With r2SCAN with HSE06 band edges, we obtain for Li on Zn's site in BaZn2(PO4)2 [P21/c] (site 4e at 0.43 0.07 0.71, in the growth that favours it most) (remark: further charges may be stable) a formation energy at the VBM for charge state 0 of 1.19 eV and a formation energy at the VBM for charge state -1 of 3.17 eV. With r2SCAN with HSE06 band edges, we obtain for the point defect N_O in cesium hydroxide [Pnma] (at the defect's most favorable μ limit) a formation energy at the VBM for charge state +1 of 0.92 eV, a formation energy at the VBM for charge state 0 of 2.29 eV and a formation energy at the VBM for charge state -1 of 5.74 eV. Calculations on the point defect Si_P in zinc blende indium(III) phosphide (at the defect's most favorable μ limit) with r2SCAN+rVV10 with HSE06 band edges yield a formation energy at the VBM for charge state 0 of 1.58 eV and a formation energy at the VBM for charge state -1 of 1.77 eV. Calculations on the point defect Mg_Sr in Sr2MgSb2 [Cmc2_1] (4a site (0, 0.03, 0), most favorable growth conditions for the defect) with r2SCAN+rVV10 with HSE06 band edges yield a formation energy at the VBM for charge state 0 of 0.85 eV and a formation energy at the VBM for charge state -1 of 2.60 eV. Calculations on O vacancy in Ga3AlO6 [R-3] (site 18f at 0.01 0.7 0.12, in the growth that favours it most) with r2SCAN with HSE06 band edges (remark: further charges may be stable) yield a formation energy at the VBM for charge state +2 of -4.29 eV, a formation energy at the VBM for charge state +1 of -0.91 eV and a formation energy at the VBM for charge state 0 of 2.34 eV. With r2SCAN with HSE06 band edges, we obtain for the point defect Zr_Y in YAg2GaS4 [P1] (1a site (0.38, 0.59, 0.97), most favorable growth conditions for the defect) a formation energy at the VBM for charge state +1 of -0.57 eV. With r2SCAN with HSE06 band edges, we obtain for the point defect C_P in CuAu-ordered InGaP2 [P-4m2] (at the defect's most favorable μ limit) a formation energy at the VBM for charge state -1 of 2.83 eV. With r2SCAN+rVV10 with HSE06 band edges, we obtain for the point defect Mg_Cu in BaYCuTe3 [Cmcm] (at the defect's most favorable μ limit) a formation energy at the VBM for charge state +1 of -0.19 eV and a formation energy at the VBM for charge state 0 of 0.94 eV. Calculations on vanadium at the In position in Ba3InSe4Br [I4/mcm] (at the defect's most favorable μ limit) with r2SCAN+rVV10 with HSE06 band edges yield a formation energy at the VBM for charge state -4 of 12.55 eV. With r2SCAN+rVV10 with HSE06 band edges, we obtain for the point defect Va_S in W3MoS8 [P-6m2] (2h site at (1/3, 2/3, 0.44), under growth conditions most favorable to the defect) a formation energy at the VBM for charge state 0 of 1.69 eV, a formation energy at the VBM for charge state -1 of 2.51 eV and a formation energy at the VBM for charge state -2 of 4.10 eV. With r2SCAN+rVV10 with HSE06 band edges, we obtain for Ta on Ti's site in TiF4 [Pnma] (site 4c at 0.07 0.25 0.14, in the growth that favours it most) (remark: further charges may be stable; Its formation energy is below zero at every Fermi level, so either the crystal takes up this defect in bulk, or a competing phase that would limit it isn't listed) a formation energy at the VBM for charge state +1 of -5.00 eV and a formation energy at the VBM for charge state 0 of -0.19 eV. With r2SCAN+rVV10 with HSE06 band edges, we obtain for the point defect Cd_S in cadmium sulphide [P6_3mc] (2b site (1/3, 2/3, 0.44), under the growth conditions most favorable for the defect) a formation energy at the VBM for charge state +2 of -0.70 eV. With r2SCAN with HSE06 band edges, we obtain for the point defect Va_C in 2H-silicon carbide [P6_3mc] (at the defect's most favorable μ limit) a formation energy at the VBM for charge state +2 of 0.99 eV, a formation energy at the VBM for charge state +1 of 2.65 eV, a formation energy at the VBM for charge state 0 of 4.54 eV, a formation energy at the VBM for charge state -1 of 7.20 eV, a formation energy at the VBM for charge state -2 of 9.92 eV and a formation energy at the VBM for charge state -3 of 14.08 eV. With r2SCAN with HSE06 band edges, we obtain for the point defect Va_S in NdEr3S6 [P2_1/m] (2e position (0.48, 0.25, 0.11), grown under conditions most conducive to this defect) (remark: further charges may be stable) a formation energy at the VBM for charge state +2 of -1.67 eV, a formation energy at the VBM for charge state +1 of -0.03 eV and a formation energy at the VBM for charge state 0 of 1.73 eV. Calculations on the point defect Va_C in C17H10AgF5N4O2 [P-1] (2i site at (0.12, 0.54, 0.41), in equilibrium with the host's decomposition products) with r2SCAN+rVV10 with HSE06 band edges yield a formation energy at the VBM for charge state 0 of 0.79 eV and a formation energy at the VBM for charge state -1 of 3.99 eV. Calculations on the point defect Va_O in monteponite (cadmium(II) oxide) (at the defect's most favorable μ limit) with r2SCAN with HSE06 band edges (remark: further charges may be stable; Its formation energy is below zero at every Fermi level, so either the crystal takes up this defect in bulk, or a competing phase that would limit it isn't listed) yield a formation energy at the VBM for charge state +2 of -2.44 eV, a formation energy at the VBM for charge state +1 of -1.57 eV and a formation energy at the VBM for charge state 0 of -0.67 eV.